Simulation summary

formula & symmetry & case & theory & remark & PL band width W(0 K) for hole capture by the +3 state [eV] \\
\hline
monoclinic HfO2 & P21/c & interstitial Ta, net spin 1 μB at charge +4 and 0 μB at charge +3 & r2SCAN meta-GGA & the spin is unsure; the host also self-traps holes; such values missed their lab check & 0.47 \\